First-principles data

r²SCAN gives Ba2Pd4Sn3 (space group Cmce) a CIELAB lightness L* of 73, a redness (a*) of 6, a b* of 5 and a CIELAB chroma C* of 8.

r²SCAN gives α-YbPdSn a CIELAB lightness L* of 78, a redness (a*) of 0.00, a b* of 4 and a CIELAB chroma C* of 4.

r²SCAN gives tetragonal SrCoRuP2 (space group I-4m2) a CIELAB lightness L* of 71, a redness (a*) of 1, a b* of 1 and a CIELAB chroma C* of 2.

r2SCAN+rVV10 predicts that La2YTe4 (space group I-42d) has a CIELAB lightness L* of 65, a redness (a*) of -5, a b* of -3 and a CIELAB chroma C* of 6.

r²SCAN predicts that orthorhombic IrAlSi (space group Amm2) has a CIELAB lightness L* of 72, a redness (a*) of 1, a b* of 2 and a CIELAB chroma C* of 3.

r²SCAN gives orthorhombic Mg6Cu2Al (space group Immm) a CIELAB lightness L* of 94, a redness (a*) of -1, a b* of 1 and a CIELAB chroma C* of 1.

r²SCAN gives tetragonal CaHfNbIr2 (space group I-4m2) a CIELAB lightness L* of 70, a redness (a*) of 2, a b* of 1 and a CIELAB chroma C* of 2.

r²SCAN predicts that monoclinic ordered NiGe0.75Si0.25 (space group P21/m) has a CIELAB lightness L* of 79, a redness (a*) of -1, a b* of 6 and a CIELAB chroma C* of 6.

r²SCAN predicts that hexagonal YIr4Ga6 (space group P-6m2) has a CIELAB lightness L* of 79, a redness (a*) of 1, a b* of 2 and a CIELAB chroma C* of 2.

r²SCAN predicts that rhombohedral Ca2MgAl3 (space group R-3m) has a CIELAB lightness L* of 81, a redness (a*) of 5, a b* of 1 and a CIELAB chroma C* of 5.

r²SCAN predicts that tetragonal CaNiSiN (space group P4/nmm) has a CIELAB lightness L* of 65, a redness (a*) of -1, a b* of 4 and a CIELAB chroma C* of 4.

r²SCAN gives tetragonal ScNi2Cu (space group I4/mmm) a CIELAB lightness L* of 81, a redness (a*) of 1, a b* of 3 and a CIELAB chroma C* of 3.

r2SCAN+U predicts that SnTaV2O8 (space group Cmmm) has a CIELAB lightness L* of 52, a redness (a*) of -4, a b* of -2 and a CIELAB chroma C* of 4.

r²SCAN gives rhombohedral Ba2SrMg9 (space group R-3m) a CIELAB lightness L* of 84, a redness (a*) of 2, a b* of -1 and a CIELAB chroma C* of 2.

r²SCAN gives orthorhombic La2Cu3Ag (space group Fmmm) a CIELAB lightness L* of 80, a redness (a*) of 13, a b* of 13 and a CIELAB chroma C* of 18.

r²SCAN predicts that monoclinic Zr2Ni2P3 (space group C2/m) has a CIELAB lightness L* of 74, a redness (a*) of 0.00, a b* of 1 and a CIELAB chroma C* of 1.

r²SCAN gives orthorhombic WMoRuRh (space group Pmmm) a CIELAB lightness L* of 84, a redness (a*) of 1, a b* of 1 and a CIELAB chroma C* of 2.

r²SCAN gives monoclinic Ag5Al2 (space group C2/c) a CIELAB lightness L* of 83, a redness (a*) of 5, a b* of 2 and a CIELAB chroma C* of 6.

r²SCAN gives tetragonal Fe4Rh5Cu (space group P4/mmm) a CIELAB lightness L* of 82, a redness (a*) of 0.00, a b* of 0.00 and a CIELAB chroma C* of 0.00.

r²SCAN predicts that tetragonal CaRhAuGa2 (space group P4/nmm) has a CIELAB lightness L* of 83, a redness (a*) of 0.00, a b* of 3 and a CIELAB chroma C* of 3.

r²SCAN gives monoclinic Sr2Mg6Zn (space group C2/m) a CIELAB lightness L* of 88, a redness (a*) of 1, a b* of 3 and a CIELAB chroma C* of 3.

r²SCAN predicts that orthorhombic Ba2Au5Al5 (space group Amm2) has a CIELAB lightness L* of 79, a redness (a*) of 1, a b* of 0.00 and a CIELAB chroma C* of 1.

r²SCAN predicts that orthorhombic Ca3Zn2Sn3 (space group Cmcm) has a CIELAB lightness L* of 80, a redness (a*) of 0.00, a b* of -3 and a CIELAB chroma C* of 3.

r²SCAN predicts that hexagonal YAuIn (space group P-62m) has a CIELAB lightness L* of 78, a redness (a*) of 4, a b* of 5 and a CIELAB chroma C* of 7.

r2SCAN+rVV10 gives rhombohedral Ca2PdAl (space group R3m) a CIELAB lightness L* of 84, a redness (a*) of 5, a b* of 3 and a CIELAB chroma C* of 6.

r²SCAN predicts that tetragonal BaNiPdSb2 (space group I-4m2) has a CIELAB lightness L* of 72, a redness (a*) of 4, a b* of 8 and a CIELAB chroma C* of 9.

r²SCAN gives hexagonal vanadium disilicide a CIELAB lightness L* of 76, a redness (a*) of 0.00, a b* of 5 and a CIELAB chroma C* of 5.

r²SCAN predicts that ReB2-type tungsten diboride has a CIELAB lightness L* of 78, a redness (a*) of -2, a b* of 6 and a CIELAB chroma C* of 6.

r²SCAN gives LiAg2ZnCl6 (space group P1) a CIELAB lightness L* of 39, a redness (a*) of 5, a b* of 14 and a CIELAB chroma C* of 15.

r2SCAN+rVV10 predicts that monoclinic Ba2Pd2Bi (space group C2/c) has a CIELAB lightness L* of 70, a redness (a*) of 1, a b* of 1 and a CIELAB chroma C* of 2.

r²SCAN gives Mg2Ir3Al9 (space group Cmcm) a CIELAB lightness L* of 76, a redness (a*) of 1, a b* of 6 and a CIELAB chroma C* of 6.

r²SCAN predicts that AgTi4S8 (space group C2/m) has a CIELAB lightness L* of 67, a redness (a*) of -7, a b* of 13 and a CIELAB chroma C* of 15.